Computed values

a-Si₃N₄ with 4.3 NH₂/nm² and 4.3 NH/nm², reaction [C9H21NO3Si]H* + HfCl4 → [C9H21NO3Si]HfCl3* + HCl at a full inhibitor layer of (3-aminopropyl)triethoxysilane (bound by APTES → SiC9H22NO3* + H*; 1.7 per nm²), less one molecule per cell,, slab cell with a surface area of 1.16 nm²
functional: HSE06-D3(BJ)//r2SCAN+rVV10
remark: not checked against measurements; its edge-sharing tetrahedra may be unusually reactive; one patch of a glass that a learned potential made; the slab has a lower form
reaction energy (from the separated reactants to the separated products): -0.43 eV

amorphous SiO₂ with 4.1 OH/nm², bis(1-dimethylamino-2-propoxo)nickel adsorbed, slab cell with a surface area of 1.45 nm²
functional: transition-state theory on rev-vdW-DF2//r2SCAN+rVV10
remark: not checked against measurements; one patch of a glass that a learned potential made; the slab has a lower form
Arrhenius activation energy of molecular desorption (250 °C): 1.78 eV
log10 of the rate constant of molecular desorption in s⁻¹ (150 °C): -2.1
log10 of the rate constant of molecular desorption in s⁻¹ (250 °C): 1.9
log10 of the rate constant of molecular desorption in s⁻¹ (350 °C): 4.7
log10 of the rate constant of molecular desorption in s⁻¹ (450 °C): 6.6